Ti₂Al₃, (100) slab, about 8 Å thick ({110} on the underlying cubic axes) by hybrid DFT (HSE06) -> calculated band gap E_g 0.00 eV
Mg₅Pt₆Al [Immm, orthorhombic], (001) surface, 12.4 Å film by hybrid DFT (HSE06) -> calculated band gap E_g 0.00 eV
InGaTe₂ [I4/mcm, tetragonal], (101) surface, 5.2 Å film by DFT (PBEsol) -> calculated band gap E_g 0.39 eV
Zr2N2O [C2/m], (100) surface, 9.5 Å film by DFT (PBEsol) -> calculated band gap E_g 1.32 eV
YbCuSb2, (100) film, about 13 Å thick, with Y for the outermost Yb by DFT (PBEsol) -> calculated band gap E_g 0.00 eV
MgAg₈In₂ [C2/m, monoclinic], (100) surface, 21.5 Å film by OFR2 -> calculated band gap E_g 0.00 eV
In6P2As3Sb [P2/m] by hybrid DFT (HSE06) -> calculated band gap E_g 0.00 eV
Zn₄Te₃Se [R3̄m, rhombohedral] by HSE06+D3 -> calculated band gap E_g 1.69 eV
Nb₆WRh [I4/mmm, tetragonal], (100) surface, 4.6 Å film by rev-vdW-DF2 -> calculated band gap E_g 0.00 eV
Sc₂Pd₃Al [P3̄m1, trigonal], (101̄0) surface, 3.9 Å film by r2SCAN+D3(BJ) -> calculated band gap E_g 0.00 eV
Na₃Ba₃PBi₂ [P6̄2m, hexagonal], (101̄0) surface, 7.2 Å film by HISS -> calculated band gap E_g 0.54 eV
MnFeS2 [P-4m2] by HSE06+D3(BJ) -> calculated band gap E_g 0.00 eV
Cs₂PbF₆ [P3̄m1, trigonal], (112̄0) surface, 12.8 Å film by DFT-LDA -> calculated band gap E_g 3.40 eV
Cs₂AgVS₄ [Fddd, orthorhombic], (010) surface, 10.5 Å film by hybrid DFT (HSE06) -> calculated band gap E_g 1.70 eV
Li₄Hf₃TiRh₄Pb₄ [P4̄3m, cubic] by DFT (r2SCAN) -> calculated band gap E_g 1.28 eV
TaMoB [Cmcm, orthorhombic] by r2SCAN+rVV10+SOC -> calculated band gap E_g 0.00 eV
LaBiO₄ [C2/c, monoclinic], (001) surface, 4.1 Å film by hybrid DFT (HSE06) -> calculated band gap E_g 2.57 eV
Sr₂AuN [R3̄m, rhombohedral], (112̄0) surface, 5.7 Å film by vdW-DF2 -> calculated band gap E_g 0.00 eV
Mg₃SSe₂ [Immm, orthorhombic], (100) surface, 7.6 Å film by DFT-LDA -> calculated band gap E_g 1.36 eV
CaYAgS₃ [P2₁/m, monoclinic], (010) surface, 7.8 Å film by HSEsol -> calculated band gap E_g 2.72 eV
Au2AgInSb [P3m1], (11-20) surface, 4.3 Å film by hybrid DFT (HSE06) -> calculated band gap E_g 0.00 eV
Sr₄Ca₃ [I4/mmm, tetragonal], (101) surface, 9.1 Å film by DFT (PBEsol) -> calculated band gap E_g 0.00 eV
YScGa [Pnma, orthorhombic], (100) surface, 7.6 Å film by DFT (r2SCAN) (remark: doubtful: the gap is so narrow that the bands may be crossed or inverted) -> calculated band gap E_g 0.04 eV
Bi₂I₅Br [P1, triclinic] by HISS -> calculated band gap E_g 3.35 eV
MnAl5Cd [Ama2] by DFT (PBEsol) -> calculated band gap E_g 0.00 eV
NaLi₂LaP₂ [P3̄m1, trigonal], (112̄0) surface, 8.6 Å film by MS0 -> calculated band gap E_g 1.55 eV
Sr₂PtH₆ [Cmce, orthorhombic], (110) surface, 10.2 Å film by hybrid DFT (HSE06) -> calculated band gap E_g 2.85 eV
MgMnF₄ [C2/c, monoclinic], (001) surface, 5.5 Å film by DFT (PBEsol) -> calculated band gap E_g 2.16 eV
MgLaNiAl, (110) slab, about 8 Å thick (on the ordered crystal's own axes), with Tl for the outermost Al by N12-SX -> calculated band gap E_g 0.00 eV
SrLiAgO₂ [P4̄m2, tetragonal] by PBEsol+D3(BJ) -> calculated band gap E_g 1.72 eV
Pb₅Se₂Te₃ [Immm, orthorhombic], (100) surface, 8.9 Å film by hybrid DFT (HSE06) (remark: doubtful: the cells may differ in a second way, such as a distortion that only some of them made, so their differences needn't come from the stated change) -> calculated band gap E_g 1.34 eV
KBH₄ [P4₂/nmc, tetragonal], (100) surface, 9.3 Å film by HISS -> calculated band gap E_g 7.10 eV